Computed values

rutile GeO2 [P42/mnm], Fe on Ge's site, charge -1, spin 5/2, about D2h symmetry / DD-PBE0 on HSE06 geometries / summed spin population Σρ(Fe): 4.31 electrons / summed spin population Σρ(Ge): 0.03 electrons / summed spin population Σρ(O): 0.66 electrons